formula	symmetry	system	theory	remark	result
a-SiO2 with 4.1 surface OH sites per nm²	-	band of the rock of CH3 bonded to C (mixed with the rock of CH3 bonded to N; the 2nd highest in wavenumber of 4 such; 4 modes per cell) at the reacting site after the step O-H* + Hf(NEtMe)4 → O-Hf(NEtMe)3* + HNEtMe, 1.5 nm² cell	r2SCAN+rVV10	one small patch, and a learned potential made the glass; the product may have lower forms	contribution of the assigned motion to the band 35 %
step MoI* + H* ⟶ HI* + Mo* on the Mo(111) slab	-	-	r2SCAN+rVV10//rev-vdW-DF2	the same calculation in rev-vdW-DF2 missed its lab check	ΔE‡ from the separately adsorbed reactants 2.73 eV
amorphous oxide of In and Ga in the atomic ratio 2:1	-	Ga atom (bonded to 4 O at 1.83 to 1.94 Å), defect-free, quenched sample 1	r2SCAN with semicore states	such values missed their lab check; a learned potential made the glass	gallium-71 quadrupolar coupling C_Q 21.0 MHz
amorphous 3:1:1 indium-gallium-zinc oxide	-	O atom (bonded to 3 In and 1 Zn; 3.89 Å from the defect) at interstitial H (charge -1; as a hydroxyl; nearest metals In at 2.7 Å, In at 2.8 Å, In at 2.9 Å, In at 3.0 Å and Zn at 3.1 Å)	r2SCAN meta-GGA	such values missed their lab check; a learned potential made the glass; metals trap two of the electrons, and in HSE06 such forms are almost never as stable as charge +1; includes a lasting rearrangement of the glass	¹⁷O quadrupolar coupling constant C_Q 2.51 MHz; quadrupole asymmetry parameter η 0.72
gas-phase dissociation ZrCl2(OiPr) → ZrCl2 + OiPr	-	-	ωB97M-V//ωB97X-D3(BJ)	not checked against measurements	BDE(0 K) 5.34 eV
Zr(NMe2)4 adsorbed on hydroxylated monoclinic HfO2(-111), with 2.3 terminal OH, 2.3 bridging OH and 2.3 H2O per nm²	-	coverage 0.76 per nm², intact	r2SCAN+rVV10	at best metastable, as a reacted form is lower in r2SCAN+rVV10	energy cost of deforming the surface to its adsorbed geometry 2.25 eV; adsorbate deformation energy 2.84 eV; adsorbate-surface interaction energy relative to the deformed fragments -6.86 eV; adsorption energy contribution from nonlocal vdW correlation -1.13 eV
Ti(NH2)Cl3 adsorbed on the N/Ti-terminated TiN(100) surface	-	-	rev-vdW-DF2	-	q_ads (Bader) -0.80 e; change in work function due to adsorption of one adsorbate per 1.07 nm² 0.81 eV; ω_max of the adsorbate (harmonic) 3455 cm-1
hydroxylated α-Al2O3(0001), with 15.3 bridging OH per nm²	-	C atom (in C6H15O3Si; bonded to 3 H and C; one of 3 alike) of the adsorbed product of the step O-H* + Si(OEt)4 → O-Si(OEt)3* + EtOH, coverage 0.73 per nm²	PBEsol ΔSCF on r2SCAN+rVV10 geometries	not checked against measurements; the product may have lower forms	core-level C 1s binding-energy shift (relative to C bonded to 3 H and C in gaseous Si(OEt)4) -0.59 eV
isolated neutral B–Fe atom pair	-	lowest electronic state found, head-on collision, by centre-of-mass energy	scalar-relativistic CCSD(T)	not checked against measurements	classical turning point at 1000 eV 0.3128 angstrom; classical turning point at 3000 eV 0.1919 angstrom
amorphous InGaZnO4	-	Zn atom (neighbours O at 1.88, 1.99 and 2.05 Å; H at 1.66 Å; nearest metal In at 3.01 Å; 1.66 Å from the defect) at an O vacancy holding one H (charge +1; as H on metal; the missing O was bonded to 3 In and 1 Zn; nearest metals Zn at 1.8 Å, In at 2.1 Å, In at 2.4 Å, In at 2.5 Å and Ga at 3.6 Å)	r2SCAN meta-GGA	not checked against measurements; a learned potential made the glass; without the cell's charged background, about 0.2 eV higher per unit of positive charge; with the core hole its sign may differ	ΔE_B(Zn 1s, initial state) with respect to the pristine-film Zn average 0.78 eV; defect-induced initial-state shift in the Zn 1s binding energy of the same atom 0.74 eV
[As(OH)3](aq) + H⁺(aq) + Cl⁻(aq) = [AsCl(OH)2](aq) + H2O	-	-	DLPNO-CCSD(T)/CBS//B3LYP-D4 plus ωB97M-V/SMD solvation with no outer waters and a literature proton hydration energy	not checked against measurements, and ωB97M-V/SMD's mean absolute error on binding constants is 8.1 log units	decimal logarithm of the equilibrium constant K at 25 °C 4.9
beta-gallia	C2/m, No. 12	V(Ga), charge -1, spin 1, on the Ga site with 4 O at a mean 1.84 Å, about C2h symmetry, nucleus: O with 2 Ga at 1.97 to 1.98 Å, with the most spin, mean of 2 alike	PBEsol on HSE06 geometries	-	a_iso(¹⁷O) -13.3 MHz; b(¹⁷O) in A∥ = a + 2b -54.6 MHz; ¹⁷O quadrupolar coupling constant C_Q -10.8 MHz; Voronoi spin population of the atom 0.757 electrons
cubic Ir (iridium)	Fm-3m, No. 225	one nitrogen atom captured by a single vacancy, vacancies in equilibrium, under 1 bar of N2, if no compound forms	r2SCAN+rVV10 on rescaled r2SCAN geometries	not checked against measurements	log10 of the nitrogen solubility (atoms per host atom) at 100 °C -54.6; log10 of the nitrogen solubility (atoms per host atom) at 400 °C -31.8; log10 of the nitrogen solubility (atoms per host atom) at 800 °C -21.2
amorphous In-Ga-Zn oxide (In:Ga:Zn = 1:3:6)	-	O atom (neighbours Ga at 1.82 Å (which has 4 O), Ga at 1.84 Å (4 O), Zn at 2.12 Å (4 O); 2.24 Å from the defect) at an O vacancy (charge +2; the missing O was bonded to 1 Ga and 3 Zn; nearest metals Zn at 1.9 Å, Zn at 2.4 Å, Ga at 2.8 Å, Zn at 3.0 Å and Zn at 3.1 Å)	LAK with a full core hole on r2SCAN geometries	such values missed their lab check; a learned potential made the glass	chemical shift of the O K absorption edge onset vs. the same atom with the defect absent -0.23 eV; O K-edge absorption centroid shift relative to the same atom without the defect -0.49 eV
gas-phase reaction e + IrBr(CO)2 → CO⁺ + IrBr(CO) + 2e	-	-	PBE0-D3(BJ)//ωB97X-D3(BJ)	not checked against measurements; includes a large, rough spin-orbit shift	thermochemical threshold E_th(0 K) 16.66 eV
Rh_4 on clean AlN(10-10)	-	lowest form found, unreacted with the surface	r2SCAN+rVV10	this method missed its lab check; a larger cell may hold a lower, longer shape	energy gain per atom on clustering of isolated adatoms (positive if clustering is favourable) 0.71 eV; single-atom removal energy, referenced to an isolated adatom on the surface 0.92 eV; excess energy per atom relative to the bulk metal 1.71 eV; average binding energy per atom of the supported cluster, free-atom reference (positive = bound) 4.08 eV; splitting energy into 2-atom + 2-atom adsorbed clusters 0.84 eV
beta-trisilicon tetranitride	P6_3/m, No. 176	Hg(Si), in its lowest form at each charge	r2SCAN meta-GGA	not checked against measurements	Ω_rel for q = -1 with E_F at the valence-band maximum 15.8 Å³; defect relaxation volume in charge state -1 at E_F = E_CBM 13.5 Å³
GaN, layered hexagonal, buckling suppressed by constraint, Lu dopant on 8.33% of cation sites	-	clamped to the wurtzite phase's (0001) plane at -1% biaxial strain, one quasi-random Ga44Lu4N48 cell	r2SCAN+rVV10	not checked against measurements	total energy relative to the wurtzite-structure film 566.9 meV per formula unit
elementary step Ta(CH3)* + H* → Ta* + CH4* on TaSi2(10-12) with Si termination	-	-	harmonic transition-state theory on rev-vdW-DF2	this method missed its lab check on barriers; the saddle is only one stage's, and another may be higher; DFT didn't follow the whole path	log10 of the site-normalized forward rate constant in s⁻¹ at unit coverages, 200 °C 2.6; log10 of the site-normalized forward rate constant in s⁻¹ at unit coverages, 300 °C 4.4; log10 of the site-normalized forward rate constant in s⁻¹ at unit coverages, 400 °C 5.7; log10 of the site-normalized backward rate constant in s⁻¹ at unit coverages, 300 °C 9.2
SiMe3(OEt) adsorbed on bare θ-TaN(0001), ending in Ta	-	coverage 1.12 per nm², intact	r2SCAN+rVV10	the surface is metastable, as it has a lower form; at best metastable, as a reacted form is lower in r2SCAN+rVV10	adsorbate net charge from Bader analysis -0.49 e; work function change upon adsorption -1.58 eV
the reaction NH3* + O* → NH2* + OH* on Cu(111)	-	-	harmonic transition-state theory on RPBE//rev-vdW-DF2	a lower minimum lies just before the saddle	log10 of the site-normalized forward rate constant in s⁻¹ at unit coverages, 200 °C 7.8; log10 of the site-normalized forward rate constant in s⁻¹ at unit coverages, 300 °C 8.7; log10 of the site-normalized forward rate constant in s⁻¹ at unit coverages, 400 °C 9.4
phosphorus-doped oxide (PSG) with 1 P per 8 Si (Si32P4O74 cell)	-	reaction Si-O + H2 → Si-H + H-O of one molecule with one Si-O bond, at one 1.63 Å bond picked for a low transition state, with the attacked Si bonded to 4 O, and the leaving O to 2 Si at an angle of 127° to the bond, with the molecule beside it, before it reacts	r2SCAN+rVV10	the glass is a bond-switching model	atoms-in-molecules (AIM) charge on the Si undergoing attack 3.27 e; partial charge (Bader) on the leaving O -1.63 e; Bader charge of the molecule's attacking hydrogen -0.01 e; QTAIM charge of the transferred H atom 0.02 e
Si (elemental silicon)	-	As(Si)–V(Si) pair, charge 0, spin 1/2, about Cs symmetry, nucleus: Si with 3 Si at 2.34 Å, with the most spin	HSE06 hybrid DFT	-	Voronoi spin population of the atom 0.539 electrons; s contribution to the site's PAW-sphere spin magnetisation 0.038 electrons; atomic p spin population ρ_p (PAW sphere) 0.179 electrons; atomic d spin population ρ_d (PAW sphere) -0.002 electrons
[1-210]-tilt symmetric grain boundary on (50-52) in hcp-Ru	-	-	r2SCAN meta-GGA	-	smallest distance between two Ru atoms 2.45 angstrom